Simulation summary

At the DFT-r2SCAN level, Rb3PdF6 in P21/c shows a computed band gap of 1.2 eV. According to r2SCAN+rVV10, SnGe₆Se₈ in R-3 has a gap slope with pressure of -73.5 meV/GPa, a computed gap slope with log volume of 1.64 eV, a computed least direct gap slope with log volume of 2.21 eV and a hydrostatic bulk modulus of 22.4 GPa. According to DFT-r2SCAN, CaScO(BO₃) in Pnma has a hole mass (along a) of 2.1 m_e, a hole mass (along c) of 4.0 m_e and a hole mass (along b) of 6.2 m_e. According to r2SCAN+rVV10, CsTlSe₄ in Cm has an electron density of states mass of 2.0 m_e, an effective density of conduction states at 300 K of 6.8e+19 per cm³, a distance to the next conduction band of 1.74 eV, a hole mass of 1.1 m_e, a hole density of states mass of 4.0 m_e and an effective density of valence states at 300 K of 2e+20 per cm³. At the DFT-r2SCAN level, TiCoNiRh in Pmmm shows a mean Bader charge (Ti) of 1.47 e, a mean Bader charge (Co) of -0.12 e, a mean Bader charge (Ni) of -0.43 e and a mean Bader charge (Rh) of -0.91 e. According to DFT-r2SCAN, Y₄GaBi in C2/c has a plasma frequency of 1.76 eV, a rms Fermi velocity of 2.28 ×10⁵ m/s, a resistivity times mean free path of 41.6 ×10⁻¹⁶ Ω m², a lowest plasma frequency of 1.30 eV, a highest plasma frequency of 2.15 eV and a resistivity times mean free path along best axis of 36.2 ×10⁻¹⁶ Ω m². At the r2SCAN+rVV10 level, NbIr₂Te₆ in C2/m shows a volume of 25 Å³ per atom. According to DFT-r2SCAN, Mg₂Au₉Zn in P4/mmm has an electrons per atom (filled shells, Au 5d) of 9.8, a band centre from the Fermi level (filled shells, Au 5d) of -4.82 eV, an electrons per atom (filled shells, Zn 3d) of 10 and a band centre from the Fermi level (filled shells, Zn 3d) of -7.87 eV. At the r2SCAN shifted to the HSE06 gap level, K5TaO5 in C2/c shows a refractive index at 589 nm (at 45° from a) of 1.72, a refractive index at 589 nm (along b) of 1.72 and a refractive index at 589 nm (at 26° from c) of 1.75. At the DFT-r2SCAN level, Ba₅Ga₅Ge in P-6m2 shows an electrons per atom (filled shells, Ge 4s) of 1.7, a band centre from the Fermi level (filled shells, Ge 4s) of -7.13 eV, an electrons per atom (filled shells, Ge 4p) of 4.2 and a band centre from the Fermi level (filled shells, Ge 4p) of -0.95 eV. At the r2SCAN shifted to the HSE06 gap level, BaZn₃(CO₃)₄ in R32 shows an onset of direct absorption at 1 per μm of 6.71 eV, a computed onset above band gap of 0.81 eV, an onset of direct absorption at 10 per μm of 7.20 eV, a direct absorption at 589 nm of 0.00 per μm and an efficiency of an ideal solar cell 0.5 μm thick by direct absorption of 0.0 %. According to DFT-r2SCAN, Ti6Rh5Zn in C2/m has a plasma frequency of 2.13 eV, a rms Fermi velocity of 1.90 ×10⁵ m/s, a resistivity times mean free path of 23.0 ×10⁻¹⁶ Ω m², a lowest plasma frequency of 1.80 eV, a highest plasma frequency of 2.42 eV and a resistivity times mean free path along best axis of 19.4 ×10⁻¹⁶ Ω m². According to r2SCAN+rVV10, C₁₅H₁₂ClNO₂ in C2 has a bulk modulus of 12 GPa. According to DFT-r2SCAN, Fe3Ni in P2/m has a net magnetic moment of 2.3 μB per atom. At the r2SCAN+rVV10 level, Sm₂SeCl₄ in C2/c shows a hole mass (along c) of 0.78 m_e, a hole mass (along b) of 11 m_e and a hole mass (normal to the bc plane) of 22 m_e. At the DFT-r2SCAN level, Sr₂NiPt₃Ga₄ in P-4m2 shows an interband ε2 (3 eV) of 6.1 and an interband ε2 (5 eV) of 4.7. At the r2SCAN+rVV10 level, Cs₂ReO₂Cl₄ in I4/mmm shows a hole mass (in the ab plane) of 4.1 m_e and a hole mass (along c) of 13 m_e. According to r2SCAN+rVV10, Ho6RhBi2 in P-62m has a mean Bader charge (Ho) of 1.13 e, a mean Bader charge (Rh) of -2.90 e and a mean Bader charge (Bi) of -1.96 e. At the DFT-r2SCAN level, Bi₂CuSbS₅ in Cmc2₁ shows a band centre from the valence band top (filled shells, Sb 5s) of -8.52 eV, an electrons per atom (filled shells, Sb 5p) of 2.4, an electrons per atom (filled shells, S 3p) of 4.7 and a band centre from the valence band top (filled shells, S 3p) of -3.19 eV. At the r2SCAN+rVV10 level, AgInSnSe3 in Cmcm shows a nearest neighbours (Ag–Se) of 2.55 Å, a nearest neighbours (In–Se) of 2.72 Å and a nearest neighbours (Sn–Se) of 2.75 Å. At the DFT-r2SCAN level, Pt₆CuSb in P4/mmm shows a plasma frequency of 3.91 eV, a rms Fermi velocity of 3.41 ×10⁵ m/s, a resistivity times mean free path of 11.8 ×10⁻¹⁶ Ω m², a lowest plasma frequency of 3.79 eV, a highest plasma frequency of 3.97 eV and a resistivity times mean free path along best axis of 11.7 ×10⁻¹⁶ Ω m². At the DFT-r2SCAN level, FeNiRh₆ in P4/mmm shows a nearest neighbours (Ni–Rh) of 2.65 Å, a nearest neighbours (Rh–Rh) of 2.65 Å and a nearest neighbours (Fe–Rh) of 2.66 Å. At the r2SCAN shifted to the HSE06 gap level, NpO₂(SO₄) in P2₁/c shows a refractive index at 589 nm (nearly perpendicular to the bc plane) of 1.78, a refractive index at 589 nm (at 8° from c) of 1.81 and a refractive index at 589 nm (along b) of 1.83. At the DFT-r2SCAN level, Sr2La2MgRuO8 in P-1 shows an elastic constant (C44) of 55.9 GPa, an elastic constant (C55) of 76.7 GPa, an elastic constant (C66) of 77.5 GPa, an elastic constant (C14) of 0.2 GPa, an elastic constant (C15) of 8.4 GPa and an elastic constant (C16) of -2.1 GPa.